With r2SCAN+rVV10, we obtain for the reaction Cl* + H* → HCl(g) (recombinative desorption) at the two atoms of one dimer (Si-Cl and Si-H) on Si(001)-(2×1):H with one As atom in the nearest like top-layer position not directly bonded to the reaction site, which is itself not part of the H coverage (bare As (no H), cell area 2.36 nm²) (remark: the saddle may be that of another motion) a zero-point correction to the activation barrier of -0.05 eV.

Calculations on the reaction SiH2Cl* → SiH2* + Cl* (further dissociation; following SiH2Cl2 → SiH2Cl* + Cl*; the grafted Si is bonded to three Ru of the surface) on clean (0001) surface of Ru (1.01 nm² surface cell) with r2SCAN+rVV10 (remark: a ligand had already left the adsorbed group, unlike in the equation; the starting fragment isn't quite the equation's) yield a zero-point correction to the activation barrier of 0.03 eV and a zero-point correction to the reaction energy of 0.05 eV.